Computed values

* bare NiSi(010), in the setting Pnma, whose b is the shortest axis, surface Ni atom (bonded to 5 Si, and to Cl of the adsorbate; level with the adsorbate-free surface's top heavy atom) beside reacted MoCl5 (split into Cl4Mo (on Ni and Si) and Cl (on Si)), coverage 0.89 per nm²: RPBE ΔSCF on r²SCAN+rVV10 geometries (remark: its lab check passed, but had no case like this; the thin slab distorts; the surface is metastable, as it has a lower form; other products may be lower) core-level Ni 2p3/2 binding-energy shift (relative to the substrate's own line) -1.16 eV